r²SCAN+D3(BJ) predicts that a tellurium-for-selenium substitution (Te_Se) (next to 1 Sn and 2 Zr) in S2Se2SnZr in C2/m (substitution level 1/8) has a cell length a of 25.36 angstrom, a b lattice parameter of 3.733 angstrom, a lattice constant c of 6.594 angstrom, a doped-site bond distance d_avg, averaged over the 3 nearest neighbours of 2.923 angstrom and a volume change per atom of 1.862 %.

DFT-r2SCAN gives Ga4GdNi in P2_1/m a density of states within about 0.4 eV of the Fermi energy of 0.297 states/eV per atom, a degree of spin polarisation around E_F of -0.58 % and a largest local spin magnetic moment μ_spin of 7.085 Bohr magnetons.